First-principles data

Task: estimate the r2SCAN+rVV10 result for ZrTiGe₂Te₂ (P4mm, #99).
Answer: shortest Ge–Ge bond length 2.61 Å, shortest Ti–Ge distance 2.73 Å, shortest Zr–Ge distance 2.86 Å, shortest Ti–Te distance 2.88 Å and shortest Zr–Te distance 2.93 Å